DFT results

SrAuAg in P-6m2 | PET-OMat-S (machine-learned potential) | K0 43 GPa
S2 Se4 Sn3 in Cm | rVV10 | K0 35 GPa
Ca1 Ge1 Mg1 in P4/nmm | HSE | K0 49 GPa
Si1 V5 in R3̄m | r²SCAN | K0 191 GPa
Cd1 Mg1 S6 Zn4 in P3m1 | PET-OMAD-S (machine-learned potential) | K0 69 GPa
Cu1 In2 Pt1 Ti2 in P6̄m2 | HSE | K0 136 GPa
Co1 Ni4 Pt3 in P4/mmm | GGA-PBEsol | K0 247 GPa
Ir5Pt in P4/mmm | GGA-PBEsol | K0 367 GPa
SrMgCuGa in R3m | MACE-MPA-0 (machine-learned potential) | K0 33 GPa
Cu1 Ni1 Sb2 Sr2 in P6̄m2 | HSE | K0 55 GPa
Mn1 O3 Sr2 in Immm | PET-OMat-S (machine-learned potential) | K0 86 GPa
As2 Ba1 Mo1 Ru1 in I4̄m2 | SevenNet-0 (machine-learned potential) | K0 61 GPa
Ag4 Ga1 Y1 in F4̄3m | SevenNet-l3i5 (machine-learned potential) | K0 80 GPa
ZnSiN₂ (zinc silicon nitride) in R3̄m | PET-OMat-S (machine-learned potential) | K0 221 GPa
SrAg2S2 in I4/mmm | PET-OMAD-S+D3(BJ) (machine-learned potential) | K0 76 GPa
LiZrRhPb in F-43m | GGA-PBEsol | K0 127 GPa
Co1 Fe1 Si2 Sr1 in I4̄m2 | GGA-PBEsol | K0 87 GPa
Ni1 Si2 Ti1 in P4/nmm | PET-OMAD-S (machine-learned potential) | K0 139 GPa
Ti1 Y4 Zn6 Zr1 in C2/m | SevenNet-l3i5 (machine-learned potential) | K0 72 GPa
Cl4 Cs2 I2 Th1 in C2/m | GGA-PBEsol | K0 10 GPa
SrMgGa4 in P6/mmm | PET-MAD-S 1.6 (machine-learned potential) | K0 51 GPa
Al1 Au5 Li1 in P4/mmm | GGA-PBEsol | K0 124 GPa
Be1 S3 Zn2 in R3m | GGA-PBEsol | K0 83 GPa
Au1 Ba2 Bi1 in Fm3̄m | PET-OMAD-S (machine-learned potential) | K0 33 GPa
C5 Si2 V1 W2 in P3m1 | PET-MAD-S 1.6 (machine-learned potential) | K0 230 GPa
Mg1 Rh2 W1 in P4/mmm | GGA-PBEsol | K0 180 GPa
Au4 Ge1 Pd4 in I4/mmm | PET-OMat-S (machine-learned potential) | K0 135 GPa
O8 Si3 Sn1 in P4̄ | SevenNet-l3i5+D3(BJ) (machine-learned potential) (remark: doubtful: the cell is unstable against strain in DFT) | K0 23 GPa
Lu2 Ni3 Ru1 in R3̄m | HSE | K0 145 GPa
Al1 Co3 Ga2 in P4/mmm | GGA-PBEsol | K0 199 GPa
Cd2 Hg1 Mg1 S4 in I4̄2m | GGA-PBEsol | K0 60 GPa
Al3 Bi2 Ga3 P4 in Pmm2 | GGA-PBEsol | K0 68 GPa